DFT results

1. amorphous Ga-Zn oxide (Ga:Zn = 1:2), Ga atom (bonded to 4 O; 2.45 Å from the defect) at interstitial H (charge -1; as a hydroxyl; nearest metals Ga at 2.5 Å, Zn at 2.6 Å, Ga at 2.7 Å, Zn at 2.7 Å and Zn at 2.7 Å): LAK on r2SCAN geometries (remark: such values missed their lab check; a learned potential made the glass; metals trap two of the electrons, and in HSE06 such forms are almost never as stable as charge +1) ⁷¹Ga quadrupolar coupling constant C_Q 16.4 MHz